First-principles data

crystal; case; theory; remark; result
amorphous In-Ga-Zn oxide (In:Ga:Zn = 1:3:6); "O atom (neighbours Ga at 1.83 Å (which has 4 O), Zn at 1.96 Å (5 O), In at 2.07 Å (6 O); 2.33 Å from the defect) at an O vacancy (charge +1; the missing O was bonded to 2 Ga and 1 Zn; nearest metals Ga at 1.5 Å, Ga at 1.6 Å, Zn at 3.0 Å, Zn at 3.1 Å and Zn at 3.5 Å)"; HSE06 on r2SCAN geometries; "a learned potential made the glass; this form is never the stable one in HSE06"; "net s spin on the atom (in its PAW sphere) 0.006 electrons; net p spin on the atom (in its PAW sphere) 0.049 electrons"
gallium zinc oxide (amorphous, 1 Ga per 1 Zn); "O atom (neighbours Ga at 1.86 Å (which has 5 O), Zn at 1.92 Å (4 O), Zn at 1.95 Å (3 O); 5.43 Å from the defect) at an O vacancy holding one H (charge 0; as H on metal; the missing O was bonded to 2 Ga and 2 Zn; nearest metals Zn at 1.9 Å, Zn at 2.0 Å, Ga at 2.4 Å, Ga at 2.4 Å and Zn at 3.1 Å)"; LAK on r2SCAN geometries; "a learned potential made the glass; this form is never the stable one in HSE06"; "net s spin on the atom (in its PAW sphere) 0.005 electrons; net p spin on the atom (in its PAW sphere) 0.050 electrons"
amorphous InGaZnO_x (In/Ga/Zn molar ratio 1/3/2); "Ga atom (neighbours O at 1.82, 1.87 and 1.88 Å; nearest metal Zn at 2.92 Å; 1.76 Å from the defect) with the most spin in its sphere at an O vacancy (charge +1; the missing O was bonded to 3 In and 1 Ga; nearest metals Ga at 1.8 Å, In at 2.4 Å, In at 2.5 Å, In at 2.6 Å and Zn at 3.0 Å)"; r²SCAN; "a learned potential made the glass; this form is never the stable one in HSE06"; "net s spin on the atom (in its PAW sphere) 0.100 electrons; net p spin on the atom (in its PAW sphere) 0.100 electrons; net d spin on the atom (in its PAW sphere) 0.003 electrons"
amorphous InGaZnO_x (In/Ga/Zn molar ratio 3/1/2); "O atom (neighbours Ga at 1.84 Å (which has 5 O), Zn at 1.93 Å (4 O), In at 2.12 Å (6 O); 2.38 Å from the defect) at interstitial H (charge 0; as H on metal; nearest metals Zn at 1.7 Å, Zn at 1.9 Å, In at 2.7 Å, Ga at 3.1 Å and In at 3.3 Å)"; r²SCAN; "a learned potential made the glass; the structure isn't a minimum in HSE06; this form is never the stable one in HSE06"; "net s spin on the atom (in its PAW sphere) 0.003 electrons; net p spin on the atom (in its PAW sphere) 0.095 electrons"
a-InGaZnO₄ at a low density of 5.53 g/cm³; "In atom (neighbours O at 2.07, 2.09, 2.22, 2.32, 2.35 and 2.39 Å; nearest metal Ga at 2.91 Å; 3.73 Å from the defect) at interstitial H (charge 0; as H on metal; nearest metals Zn at 1.8 Å, Zn at 1.8 Å, Zn at 3.4 Å, Zn at 3.4 Å and Ga at 3.5 Å)"; r²SCAN; "a learned potential made the glass; this form is never the stable one in HSE06"; "net s spin on the atom (in its PAW sphere) -0.001 electrons; net p spin on the atom (in its PAW sphere) -0.001 electrons; net d spin on the atom (in its PAW sphere) 0.000 electrons"
amorphous In-Ga-Zn oxide (In:Ga:Zn = 5:1:6); "In atom (neighbours O at 2.09, 2.13, 2.19, 2.29, 2.45 and 2.54 Å; nearest metal Zn at 2.98 Å; 5.24 Å from the defect) at an O vacancy (charge +1; the missing O was bonded to 1 In and 3 Zn; nearest metals In at 2.0 Å, Zn at 2.4 Å, Zn at 2.5 Å, Zn at 2.7 Å and Zn at 3.7 Å)"; HSE06 on r2SCAN geometries; "a learned potential made the glass; this form is never the stable one in HSE06"; "net s spin on the atom (in its PAW sphere) 0.001 electrons; net p spin on the atom (in its PAW sphere) 0.001 electrons; net d spin on the atom (in its PAW sphere) 0.000 electrons"
indium zinc oxide (amorphous, 1 In per 1 Zn); "Zn atom (neighbours O at 1.96, 1.98, 2.00 and 2.14 Å; H at 1.72 Å; nearest metal In at 3.06 Å; 1.72 Å from the defect) at interstitial H (charge 0; as H on metal; nearest metals Zn at 1.7 Å, Zn at 1.9 Å, Zn at 2.5 Å, Zn at 3.1 Å and Zn at 3.1 Å)"; LAK on r2SCAN geometries; "a learned potential made the glass; the structure isn't a minimum in HSE06; this form is never the stable one in HSE06"; "net s spin on the atom (in its PAW sphere) -0.008 electrons; net p spin on the atom (in its PAW sphere) 0.000 electrons; net d spin on the atom (in its PAW sphere) 0.077 electrons"
amorphous InGaZnO_x (In/Ga/Zn molar ratio 2/3/1); "H atom (no metal; nearest O at 2.39 and 2.41 Å; H at 0.748 Å) at an O vacancy holding two H (charge +1; as H2; the missing O was bonded to 1 In, 2 Ga and 1 Zn; nearest metals Ga at 2.1 Å, Ga at 2.3 Å, In at 2.4 Å, Zn at 2.8 Å and Ga at 3.4 Å)"; LAK on r2SCAN geometries; "a learned potential made the glass; this form is never the stable one in HSE06"; net s spin on the atom (in its PAW sphere) 0.004 electrons
gallium zinc oxide (amorphous, 1 Ga per 5 Zn); "O atom (neighbours Ga at 1.83 Å (which has 3 O), Zn at 1.99 Å (4 O), Zn at 2.17 Å (5 O), Zn at 2.29 Å (5 O); 2.86 Å from the defect) at an O vacancy (charge +1; the missing O was bonded to 1 Ga and 3 Zn; nearest metals Ga at 1.5 Å, Zn at 1.9 Å, Zn at 2.2 Å, Zn at 2.3 Å and Zn at 3.4 Å)"; HSE06 on r2SCAN geometries; "a learned potential made the glass; this form is never the stable one in HSE06"; "net s spin on the atom (in its PAW sphere) 0.004 electrons; net p spin on the atom (in its PAW sphere) 0.068 electrons"
amorphous InGaZnO_x (In/Ga/Zn molar ratio 4/2/3); "O atom (neighbours Zn at 2.00 Å (which has 4 O), In at 2.19 Å (5 O), In at 2.21 Å (4 O), In at 2.23 Å (6 O); 3.14 Å from the defect) at an O vacancy (charge +1; the missing O was bonded to 1 In and 2 Ga; nearest metals Ga at 1.8 Å, In at 1.9 Å, Ga at 2.9 Å, In at 3.0 Å and Zn at 3.3 Å)"; LAK on r2SCAN geometries; "a learned potential made the glass; this form is never the stable one in HSE06"; "net s spin on the atom (in its PAW sphere) 0.004 electrons; net p spin on the atom (in its PAW sphere) 0.052 electrons"
gallium zinc oxide (amorphous, 2 Ga per 1 Zn); "H atom (neighbours Ga at 1.54 Å (which has 3 O); nearest O at 2.74 and 2.80 Å) at an O vacancy holding one H (charge 0; as H on metal; the missing O was bonded to 2 Ga and 1 Zn; nearest metals Ga at 1.8 Å, Ga at 2.1 Å, Zn at 2.4 Å, Ga at 3.6 Å and Ga at 3.6 Å)"; r²SCAN; "a learned potential made the glass; it may ionize in a larger cell; this form is never the stable one in HSE06"; net s spin on the atom (in its PAW sphere) 0.012 electrons
amorphous InGaZnO_x (In/Ga/Zn molar ratio 1/1/2); "In atom (neighbours O at 2.13, 2.16, 2.18, 2.18 and 2.23 Å; nearest metal Zn at 2.92 Å; 2.5 Å from the defect) at an O vacancy (charge +1; the missing O was bonded to 2 In and 2 Zn; nearest metals In at 2.0 Å, Zn at 2.0 Å, In at 2.5 Å, Zn at 2.6 Å and Zn at 3.5 Å)"; HSE06 on r2SCAN geometries; "a learned potential made the glass; this form is never the stable one in HSE06"; "net s spin on the atom (in its PAW sphere) -0.001 electrons; net p spin on the atom (in its PAW sphere) 0.000 electrons; net d spin on the atom (in its PAW sphere) 0.001 electrons"
amorphous InGaZnO_x (In/Ga/Zn molar ratio 2/1/3); "In atom (neighbours O at 2.11, 2.13, 2.16 and 2.18 Å; nearest metal Zn at 3.03 Å; 5.76 Å from the defect) at an O vacancy (charge +1; the missing O was bonded to 2 In, 1 Ga and 1 Zn; nearest metals In at 2.4 Å, In at 2.4 Å, Zn at 2.5 Å, Ga at 2.7 Å and Ga at 3.2 Å)"; r²SCAN; "a learned potential made the glass; it may ionize in a larger cell; this form is never the stable one in HSE06"; "net s spin on the atom (in its PAW sphere) 0.054 electrons; net p spin on the atom (in its PAW sphere) 0.042 electrons; net d spin on the atom (in its PAW sphere) 0.011 electrons"
gallium zinc oxide (amorphous, 5 Ga per 1 Zn); "Ga atom (neighbours O at 1.79, 1.83, 1.89 and 1.89 Å; nearest metal Ga at 3.00 Å; 4.53 Å from the defect) at an O vacancy holding one H (charge 0; as H on metal; the missing O was bonded to 2 Ga and 1 Zn; nearest metals Ga at 1.8 Å, Ga at 2.0 Å, Zn at 2.4 Å, Ga at 3.1 Å and Ga at 3.1 Å)"; HSE06 on r2SCAN geometries; "a learned potential made the glass; this form is never the stable one in HSE06"; "net s spin on the atom (in its PAW sphere) 0.003 electrons; net p spin on the atom (in its PAW sphere) 0.004 electrons; net d spin on the atom (in its PAW sphere) 0.001 electrons"
indium zinc oxide (amorphous, 5 In per 1 Zn); "O atom (neighbours Zn at 2.02 Å (which has 5 O), In at 2.13 Å (5 O), In at 2.17 Å (6 O), In at 2.18 Å (6 O); 2.68 Å from the defect) at interstitial H (charge 0; as H on metal; nearest metals In at 2.0 Å, In at 2.1 Å, Zn at 3.1 Å, In at 3.2 Å and In at 3.5 Å)"; r²SCAN; "a learned potential made the glass; the structure isn't a minimum in HSE06; this form is never the stable one in HSE06"; "net s spin on the atom (in its PAW sphere) 0.001 electrons; net p spin on the atom (in its PAW sphere) 0.053 electrons"
amorphous InGaZnO_x (In/Ga/Zn molar ratio 3/1/1); "In atom (neighbours O at 2.13, 2.13, 2.16, 2.22, 2.23 and 2.28 Å; nearest metal Zn at 3.03 Å; 5.09 Å from the defect) at an O vacancy (charge +1; the missing O was bonded to 4 In; nearest metals In at 1.9 Å, In at 2.1 Å, In at 2.3 Å, In at 2.8 Å and Zn at 3.8 Å)"; LAK on r2SCAN geometries; "a learned potential made the glass; the structure isn't a minimum in HSE06; this form is never the stable one in HSE06"; "net s spin on the atom (in its PAW sphere) 0.002 electrons; net p spin on the atom (in its PAW sphere) 0.002 electrons; net d spin on the atom (in its PAW sphere) 0.001 electrons"